Simulation summary

1. isolated Ni_ad on Ir(111) (biaxial tension, ε = 1.5%): r2SCAN+rVV10 (remark: functionals disagree on its spin) distance to the nearest Ir atom (at the easiest hop's saddle) 2.36 Å, height above the clean surface's outermost atom (at the easiest hop's saddle) 1.85 Å, Bader charge (at the easiest hop's saddle) 0.35 e, magnitude of its Hirshfeld spin moment (at the easiest hop's saddle) 1.02 μB